1. Cl₆KScTl₂ (R3̄): r2SCAN+rVV10 shifted to the HSE06 gap ordinary-ray index of refraction at a wavelength of 589 nm 1.90, refractive index n_c at 589 nm 1.89
2. AsAu₅Pd₆ (Immm): HSE06 bandgap calculated with spin–orbit coupling (SOC) 0.00 eV
3. Co₃IrTi₄ (R3̄m): r²SCAN L* 76, CIELAB a* -1, CIE 1976 b* coordinate -4, metric chroma C*_ab 4
4. LaP₄Y₃ (Cmmm): r²SCAN first-neighbor distance r(Y–P) 2.84 Å, first-neighbor distance r(La–P) 2.94 Å
5. Mg₅PdZn₂ (I4/mcm): r²SCAN ε_2^inter(0.5 eV) 155, ε_2^inter(0.75 eV) 87, ε_2^inter(1 eV) 59, ε_2^inter(1.25 eV) 60, ε_2^inter(1.5 eV) 31, ε_2^inter(2 eV) 12
6. Cl₃K₇O₂ (I4/mmm): r2SCAN+rVV10 ΔH_f -1.72 eV per atom
7. Fr₄HfTe₄ (I4̄2m): HSE06 calculated band-gap energy 3.01 eV
8. Ta4Nb2Mo (P-1): r²SCAN first-neighbor distance r(Ta–Mo) 2.76 Å, shortest Nb–Nb distance 2.77 Å